A neutral Cu-on-Mg antisite in Mg2ScCu9 (space group C2/m) (36-atom cell) was studied in HSE, where its density of states within about 0.4 eV of the Fermi level equals 0.357 states/eV per atom.
Within rMS-RPBEl, V(Ir)^0 in Ni3IrSc2 (space group R-3m) (cell size N_atoms = 24) is found to have a density of states within about 0.4 eV of the Fermi level of 0.867 states/eV per atom.
Within HISS, V(Pd)^0 (next to 2 Au, 1 Ca and 6 Pd) in AuPd3Ca (space group Imma) (cell size N_atoms = 30) is found to have a density of states within about 0.4 eV of the Fermi level of 0.297 states/eV per atom.
Si(Ge) (9-fold site) in Sc4Y2Ge3O2 (space group I4/mmm) (8.33% Si-doped) was studied in HISS, where its density of states within about 0.4 eV of the Fermi level equals 0.400 states/eV per atom.
Within GGA-PBEsol, Bi(Nb) in A15 triniobium aluminide (space group Pm-3n) (substituted fraction x = 1/24) is found to have a density of states within about 0.4 eV of the Fermi level of 1.015 states/eV per atom.
Ge6Si5C3 (space group Cm) was studied in SOGGA11, where its density of states within about 0.4 eV of the Fermi level equals 0.109 states/eV per atom.
In(Ag) (next to 8 Ag and 4 Au) in Ag3Au2 (space group I4/mmm) (substituted fraction x = 1/15) was studied in SCAN+rVV10, where its density of states within about 0.4 eV of the Fermi level equals 0.256 states/eV per atom.
Within r²SCAN, Mn substituting for Al (site 1 of 2) in D022 VAl3 (space group I4/mmm) (16.7% Mn) is found to have a density of states within about 0.4 eV of the Fermi level of 0.507 states/eV per atom, a spin polarisation near the Fermi level of -17.88 %, a net spin moment of the cell of 5.965 μB and a largest spin moment on one atom of 3.730 μB.
Ni(Au)^0 in Sn6CuAu2Ni3 (space group P-31m) (cell size N_atoms = 36) was studied in GGA-PBEsol, where its density of states within about 0.4 eV of the Fermi level equals 0.435 states/eV per atom.
Within HSE, Ga8Ir4FeMn (space group C2/m) is found to have a density of states within about 0.4 eV of the Fermi level of 0.235 states/eV per atom, a spin polarisation near the Fermi level of -23.85 % and a largest spin moment on one atom of 4.077 μB.
Ge(i)^0 in Y8Ge3PS4 (space group R-3m) (cell size N_atoms = 32) was studied in GGA-PBEsol, where its density of states within about 0.4 eV of the Fermi level equals 0.275 states/eV per atom.
Within HSE, Cd substituting for Au (site 2 of 2) in MgAu6Ag (space group P-6m2) (1 in 18) (remark: doubtful) is found to have a density of states within about 0.4 eV of the Fermi level of 0.273 states/eV per atom.